Calculated properties

| compound | system | method | remark | result |
|---|---|---|---|---|
| amorphous SiO2 with 4.1 OH per nm² | reaction [C5H13O2Si]* + Ru(chd)(CO)3 → [C5H13O2Si]Ru(chd)(CO)2* + CO (Ru(chd)(CO)3 = tricarbonyl(1,3-cyclohexadiene)ruthenium) at a full inhibitor layer of trimethoxy(propyl)silane (bound by Si(nPr)(OMe)3 + H* → SiC5H13O2* + CH4O; 2.8 per nm²), less one molecule per cell,, 1.45 nm² cell, gas at 10 Pa | transition-state theory on r2SCAN+rVV10 | not checked against measurements; an unconfirmed saddle; one patch of a glass that a learned potential made; the slab has a lower form; with estimated vibrations | log10 of the pre-exponential factor for the reaction from the adsorbed state in s⁻¹ at 250 °C 12.6; log10 of the rate constant from the adsorbed state in s⁻¹ at 250 °C -5.3 |
| non-crystalline Al2O3 with 7.2 surface OH groups per square nanometer | reaction O-[C3H9Si]* + Ru(EtCp)2 → O-Ru(EtCp)* + [C3H9Si]EtCp (Ru(EtCp)2 = bis(ethylcyclopentadienyl)ruthenium) at a full inhibitor layer of (dimethylamino)trimethylsilane (bound by SiMe3(NMe2) + H* → SiC3H9* + C2H7N; 2.7 per nm²), 10 Pa gas pressure, 1.11 nm² cell | transition-state theory on r2SCAN+rVV10 | not checked against measurements; a higher saddle may lie on the way; from a constrained structure, not a true saddle; one patch of a glass that a learned potential made; the slab has a lower form; with estimated vibrations | log10 of the pre-exponential factor for the reaction from the adsorbed state in s⁻¹ at 250 °C 11.9; log10 of the rate constant from the adsorbed state in s⁻¹ at 250 °C -28.4 |
| a-Si3N4 with an areal density of 4.3 per nm² for NH2 and 4.3 per nm² for NH | reaction Ta(NtBu)(NMe2)3 → TaC10H27N4* (in which the surface's N-Si bond parts; Ta(NtBu)(NMe2)3 = (tert-butylimido)tris(dimethylamido)tantalum), 10 Pa gas pressure, 1.16 nm² cell | transition-state theory on r2SCAN+rVV10 | this method missed its lab check on sticking probabilities; crowded by its periodic images; its edge-sharing tetrahedra may be unusually reactive; one patch of a glass that a learned potential made; the slab has a lower form; with estimated vibrations | log10 of the pre-exponential factor for the reaction from the adsorbed state in s⁻¹ at 250 °C 11.1; log10 of the rate constant from the adsorbed state in s⁻¹ at 250 °C -0.4 |
| pristine Cu(111) | reaction [C5H4N]* + Hf(NMe2)4 → NMe2* + [C5H4N]Hf(NMe2)3* (Hf(NMe2)4 = tetrakis(dimethylamido)hafnium) at a full inhibitor layer of pyridine (bound by pyridine → C5H4N* + ½ H2; 4.7 per nm²), 10 Pa gas pressure, 1.48 nm² cell | transition-state theory on r2SCAN+rVV10 | not checked against measurements; a surface atom is drawn up, over an unknown barrier; from a constrained structure, not a true saddle; with estimated vibrations | log10 of the pre-exponential factor for the reaction from the adsorbed state in s⁻¹ at 250 °C 9.9; log10 of the rate constant from the adsorbed state in s⁻¹ at 250 °C -19.0 |
| TiN(100) (clean surface) | reaction Hf(MeCp)2Me(OMe) → C14H19HfO* + H* (by C-H scission, with the H going to the surface's N; Hf(MeCp)2Me(OMe) = methoxo(methyl)bis(methylcyclopentadienyl)hafnium), 10 Pa gas pressure, 1.16 nm² cell | transition-state theory on r2SCAN+rVV10 | this method missed its lab check on sticking probabilities; with estimated vibrations | log10 of the pre-exponential factor for the reaction from the adsorbed state in s⁻¹ at 250 °C 12.5; log10 of the rate constant from the adsorbed state in s⁻¹ at 250 °C 3.2 |
| native copper oxide modeled as Cu2O(100) with 5.6 bridging OH nm⁻² | reaction O-H* + Ru(tmm)(CO)3 → O-Ru(CO)3(tmm·H)* (Ru(tmm)(CO)3 = tricarbonyl(trimethylenemethane)ruthenium) at a full inhibitor layer of 3-hexyne (bound by hexyne + H* → C6H11*; 2.8 per nm²), 10 Pa gas pressure, 1.43 nm² cell | transition-state theory on r2SCAN+rVV10 | not checked against measurements; with estimated vibrations | log10 of the pre-exponential factor for the reaction from the adsorbed state in s⁻¹ at 250 °C 12.9; log10 of the rate constant from the adsorbed state in s⁻¹ at 250 °C -12.3 |
| hydroxylated monoclinic ZrO2(-111) with 4.5 bridging OH nm⁻² | reaction [C4H9S]* + Ru(EtCp)2 → EtCp* + [C4H9S]Ru(EtCp)* (Ru(EtCp)2 = bis(ethylcyclopentadienyl)ruthenium) at a full inhibitor layer of butanethiol (bound by BuSH + OH* → C4H9S* + H2O; 3.0 per nm²), less one molecule per cell,, 10 Pa gas pressure, 1.33 nm² cell | transition-state theory on r2SCAN+rVV10 | not checked against measurements; from a constrained structure, not a true saddle; with estimated vibrations | log10 of the pre-exponential factor for the reaction from the adsorbed state in s⁻¹ at 250 °C 12.5; log10 of the rate constant from the adsorbed state in s⁻¹ at 250 °C -7.6 |
| bare Mo(110) | reaction MoOCl4 → MoOCl4* (between the inhibitors) at a full inhibitor layer of butanethiol (bound by BuSH → C4H9S* + ½ H2; 5.9 per nm²), 1.54 nm² cell, gas at 10 Pa | transition-state theory on r2SCAN+rVV10 | not checked against measurements; each molecule is taken to wait as the bound ion; from a constrained structure, not a true saddle; the adsorbed precursor is ionized, so this holds only at about one per cell; the inhibitors move aside, over an unknown barrier; the top may be a constrained point on the way into the layer; with estimated vibrations | log10 of the pre-exponential factor for the reaction from the adsorbed state in s⁻¹ at 400 °C 12.2; log10 of the rate constant from the adsorbed state in s⁻¹ at 400 °C -5.1 |
| non-crystalline TiO2 with 4.1 surface OH groups per square nanometer | reaction O-[C6H11]* + MoO2Cl2 → O-MoOCl2(O[C6H11])* at a full inhibitor layer of 3-hexyne (bound by hexyne + H* → C6H11*; 2.7 per nm²), 10 Pa gas pressure, 1.46 nm² cell | transition-state theory on r2SCAN+rVV10 | not checked against measurements; an unconfirmed saddle; one patch of a glass that a learned potential made; with estimated vibrations | log10 of the pre-exponential factor for the reaction from the adsorbed state in s⁻¹ at 400 °C 13.2; log10 of the rate constant from the adsorbed state in s⁻¹ at 400 °C 5.4 |
| AlN(0001), with NH2 on three in four of the top Al atoms and NH3 on the rest, carrying the product of Ru(tmm)(CO)3 → Ru(tmm)(CO)2* + CO | reaction Ru(tmm)(CO)2* + H2 → Ru(tmm)(CO)(H2)* + CO, 1.00 nm² cell, gas at 10 Pa | transition-state theory on r2SCAN+rVV10 | not checked against measurements; the adsorbed and transition states count from slightly different forms of the surface; the polar slab has an unscreened field; the precursor's own reaction is doubtful; the reference surface relaxed to a lower form; with estimated vibrations | log10 of the pre-exponential factor for the reaction from the adsorbed state in s⁻¹ at 250 °C 11.2; log10 of the rate constant from the adsorbed state in s⁻¹ at 250 °C -9.3 |
| non-crystalline HfO2 with 6.7 surface OH groups per square nanometer | reaction O-[C3H9Si]* + HfCp2Cl2 → O-Hf(C5H5)2Cl* + [C3H9Si]Cl (HfCp2Cl2 = dichlorobis(cyclopentadienyl)hafnium) at a full inhibitor layer of (dimethylamino)trimethylsilane (bound by SiMe3(NMe2) + H* → SiC3H9* + C2H7N; 2.5 per nm²), 10 Pa gas pressure, 1.19 nm² cell | transition-state theory on r2SCAN+rVV10 | not checked against measurements; a higher saddle may lie on the way; an unconfirmed saddle; one patch of a glass that a learned potential made; with estimated vibrations | log10 of the pre-exponential factor for the reaction from the adsorbed state in s⁻¹ at 250 °C 13.4; log10 of the rate constant from the adsorbed state in s⁻¹ at 250 °C -19.4 |
| pristine Ru(0001) | reaction Ru(tmm)(CO)3 → Ru(tmm)(CO)2* + CO* (Ru(tmm)(CO)3 = tricarbonyl(trimethylenemethane)ruthenium) at a full inhibitor layer of ethanol (bound by EtOH → C2H5O* + ½ H2; 5.7 per nm²), less one molecule per cell,, 10 Pa gas pressure, 1.57 nm² cell | transition-state theory on r2SCAN+rVV10 | not checked against measurements; from a constrained structure, not a true saddle; the inhibitors move aside, over an unknown barrier; the rate leaves out the wait in a deeper state, so may be far too fast; the top may be a constrained point on the way into the layer; with estimated vibrations | log10 of the pre-exponential factor for the reaction from the adsorbed state in s⁻¹ at 250 °C 12.1; log10 of the rate constant from the adsorbed state in s⁻¹ at 250 °C 6.4 |
| a-MoO3 with 4.1 OH/nm² (Mo native oxide model) | reaction [C4H9S]* + MoCl5 → Cl* + [C4H9S]MoCl4 at a full inhibitor layer of butanethiol (bound by BuSH + OH* → C4H9S* + H2O; 4.1 per nm²), less one molecule per cell,, 10 Pa gas pressure, 1.46 nm² cell | transition-state theory on r2SCAN+rVV10 | not checked against measurements; one patch of a glass that a learned potential made; with estimated vibrations | log10 of the pre-exponential factor for the reaction from the adsorbed state in s⁻¹ at 400 °C 13.2; log10 of the rate constant from the adsorbed state in s⁻¹ at 400 °C 7.8 |
| pristine W(110) | reaction HfCpCl3 → Hf(C5H5)Cl2* + Cl* (HfCpCl3 = trichloro(cyclopentadienyl)hafnium) at a full inhibitor layer of acetic acid (bound by AcOH → C2H3O2* + ½ H2; 7.4 per nm²), less one molecule per cell,, 10 Pa gas pressure, 1.48 nm² cell | transition-state theory on r2SCAN+rVV10 | not checked against measurements; its electronic state is in doubt; the inhibitors move aside, over an unknown barrier; with estimated vibrations | log10 of the pre-exponential factor for the reaction from the adsorbed state in s⁻¹ at 250 °C 12.2; log10 of the rate constant from the adsorbed state in s⁻¹ at 250 °C -10.3 |
| a-WO3 with 4.1 OH/nm² (W native oxide model) | reaction O-H* + MoO2(acac)2 → O-MoO(OH)(acac)2* (MoO2(acac)2 = bis(acetylacetonato)dioxomolybdenum), 10 Pa gas pressure, 1.46 nm² cell | transition-state theory on r2SCAN+rVV10 | this method missed its lab check on sticking probabilities; a lower path may exist; one patch of a glass that a learned potential made; with estimated vibrations | log10 of the pre-exponential factor for the reaction from the adsorbed state in s⁻¹ at 250 °C 11.1; log10 of the rate constant from the adsorbed state in s⁻¹ at 250 °C 3.4 |
| wz-CoO(0001) with 5.7 bridging OH nm⁻², as a model of the native oxide on cobalt | reaction [C4H9S]* + Ru(EtCp)2 → EtCp* + [C4H9S]Ru(EtCp) (Ru(EtCp)2 = bis(ethylcyclopentadienyl)ruthenium) at a full inhibitor layer of butanethiol (bound by BuSH + OH* → C4H9S* + H2O; 5.7 per nm²), 10 Pa gas pressure, 1.40 nm² cell | transition-state theory on r2SCAN+rVV10 | not checked against measurements; a structure isn't fully relaxed; from a constrained structure, not a true saddle; with estimated vibrations | log10 of the pre-exponential factor for the reaction from the adsorbed state in s⁻¹ at 250 °C 13.2; log10 of the rate constant from the adsorbed state in s⁻¹ at 250 °C -79.0 |